Computed values

[r²SCAN] Ag7Cr8Hf8S32Zn (space group Fmm2) (remark: the magnetic order is undecided): net spin moment = 0.43 Bohr magnetons per atom